| compound | space group | functional | absorptive part ε_2 of the interband dielectric function averaged from 800 to 2500 nm |
|---|---|---|---|
| monoclinic Sn6SbSe3S2 | C2/m | r2SCAN+rVV10 | 23 |
| orthorhombic NdRhSi2 | Cmcm | DFT (r2SCAN) | 24 |